Task: estimate the HISS result for SrNi2In3 (P6/mmm).
Answer: computed band gap 0.00 eV

Q: What does GW (G0W0@r²SCAN) give for tetragonal HfLaNaO4 (No. 129) (cell parameters taken from NaLaTiO4)?
A: The computed band gap is 5.26 eV.

Task: estimate the SCAN+rVV10 result for orthorhombic CdGePAs (No. 24).
Answer: computed band gap 0.57 eV

Q: What does GGA-PBEsol give for tetragonal PbSn2C (No. 122)?
A: The computed band gap is 0.00 eV.

Task: estimate the HSE result for orthorhombic In2STe2 (No. 44).
Answer: computed band gap 1.90 eV

Q: What does AM05 give for SrCaO2 (P-4m2)?
A: The computed band gap is 2.64 eV.

Task: estimate the HSE06+D3(BJ) result for CuNCO (Cmcm).
Answer: computed band gap 3.18 eV

Q: What does SOGGA give for tetragonal Zr4CN2 (No. 119)?
A: The computed band gap is 0.00 eV.

Task: estimate the HSE result for orthorhombic PbSnSi (No. 44) (cell parameters taken from SnGeSi).
Answer: computed band gap 0.00 eV

Q: What does HSE give for TaAu2Cu (P4/mmm)?
A: The computed band gap is 0.00 eV.

Task: estimate the vdW-DF3-opt2 result for monoclinic Cs4HCl2Br (No. 10).
Answer: computed band gap 3.02 eV

Q: What does HSE give for AuAg2In (P4/mmm)?
A: The computed band gap is 0.00 eV.

Q: What does SCAN+rVV10 give for orthorhombic AlLiSi2O6 (No. 21)?
A: The computed band gap is 5.48 eV.

Task: estimate the optB88-vdW result for Mo6IrPt (P4/mmm).
Answer: computed band gap 0.00 eV

Task: estimate the MS-PBEl result for orthorhombic Li2Cs3I5 (No. 44).
Answer: computed band gap 4.48 eV

Task: estimate the evGW0@r²SCAN result for monoclinic Au4H4SeS3 (No. 8) (remark: doubtful: the step to a band edge, which was taken from another method's bands, may not hold here).
Answer: computed band gap 2.98 eV